Computed values

Task: estimate the MACE-MPA-0 (machine-learned potential) result for periclase (MgO).
Answer: highest Γ-point phonon frequency of the simulation cell 502.9 cm^-1

Task: estimate the PBE+D3(BJ) result for Bi_Te (site 2 of 4) in MoSTe [Pm, monoclinic] (doped with 25% bismuth).
Answer: density of states within about 0.4 eV of the Fermi energy 0.469 states/eV per atom

Task: estimate the PET-MAD-S 1.6 (machine-learned potential) result for the (101̄0) surface of cinnabar-type HgSe (6.1 Å thin film).
Answer: γ_surf 0.4 J m-2

Q: What does optB88-vdW give for the (110) surface of FeNiS4 [P2/m] (10.8 Å film) (remark: doubtful: it includes the strain energy of another functional's geometry)?
A: The γ_surf is 0.6 J m-2.